## Eu(SeO$_{3}$)Cl (Pnma)
r2SCAN results
energy above the ground-state hull: 0.0 meV/atom
cohesive energy: 4.34 eV/atom
ρ: 4.49 g/cm³

## Mg2SiO4 (Fd-3m), electrons
r2SCAN + spin-orbit coupling results
thermoelectric power at 300 K and a carrier density of 1e+18 cm⁻³: -377 μV K⁻¹
thermoelectric power at 300 K and a carrier density of 1e+19 cm⁻³: -189 μV K⁻¹
thermoelectric power at 300 K and a carrier density of 1e+20 cm⁻³: -56 μV K⁻¹

## MgS (magnesium sulfide) (R3m), temperature: 300 K
r2SCAN results
κ$_{L}$ along a in a single 100 nm grain: 18 W/(m K)
κ$_{L}$ ∥ b (within one 100 nm grain): 18 W/(m K)
lattice contribution to the thermal conductivity along c within one grain of size 100 nm: 13 W/(m K)

## NaTi2(PO4)3 (R-3c), holes
r2SCAN + spin-orbit coupling results
thermoelectric power at 300 K and a carrier density of 1e+18 cm⁻³: 596 μV K⁻¹
thermoelectric power at 300 K and a carrier density of 1e+19 cm⁻³: 398 μV K⁻¹
thermoelectric power at 300 K and a carrier density of 1e+20 cm⁻³: 207 μV K⁻¹
thermoelectric power at 300 K and a carrier density of 1e+21 cm⁻³: 60 μV K⁻¹

## MgCoO3 (P-1)
HSE06 results
electronic part of the relative permittivity (ε$_{el}$): 5.97
refractive index (RI): 2.44
birefringence Δn: 0.497
sub-gap reflectivity R: 0.176
electronic polarizability α$_{e}$: 6.98 Å³ per formula unit

## MnPtF$_{6}$ (manganese platinum fluoride) (R$\bar{3}$)
r2SCAN+U results
maximum phonon frequency: 625 1/cm
frequency of the highest longitudinal optical (LO) mode at the Γ point: 625 1/cm
arithmetic mean of the phonon frequencies: 287 1/cm
Debye temperature θ$_{D}$ from the average phonon frequency: 551 K
width of the largest phonon bandgap: 202 1/cm
phonon zero-point energy E$_{ZP}$: 53.5 meV/atom

## 1T-PtS2 (P-3m1)
r2SCAN+rVV10 results
one-dimensional rms displacement of Pt atoms at 0 K: 0.029 Å
one-dimensional rms displacement of S atoms at 0 K: 0.046 Å

## layered double perovskite Cs$_{4}$CdSb$_{2}$Cl$_{12}$, conduction-band electrons
HSE06 + spin-orbit coupling results
peak τ-scaled power factor σS²/τ at 300 K: 8.2 ×10¹⁰ W/(m K² s)
peak τ-scaled power factor σS²/τ at 600 K: 16 ×10¹⁰ W/(m K² s)
peak τ-scaled power factor σS²/τ at 900 K: 18 ×10¹⁰ W/(m K² s)

## alpha-B (R$\bar{3}$m)
r2SCAN results
formation enthalpy: 0.00 eV/atom
experiment: B (amorphous): formation enthalpy = 0.9 kcal/mol (298 K, relative to crystalline beta boron)

## CaHfO3 (R-3c), holes
HSE06 + spin-orbit coupling results
thermoelectric power at 900 K and a carrier density of 1e+18 cm⁻³: 831 μV K⁻¹
thermoelectric power at 900 K and a carrier density of 1e+19 cm⁻³: 633 μV K⁻¹
thermoelectric power at 900 K and a carrier density of 1e+20 cm⁻³: 439 μV K⁻¹
thermoelectric power at 900 K and a carrier density of 1e+21 cm⁻³: 266 μV K⁻¹

## pyrochlore Ca$_{2}$Ta$_{2}$O$_{7}$
r2SCAN results
Ca-projected mean phonon frequency: 181 1/cm
Ta-projected mean phonon frequency: 175 1/cm
O-projected mean phonon frequency: 433 1/cm

## Zr5Rh3 (P63/mcm)
r2SCAN results
ħω_max: 32 meV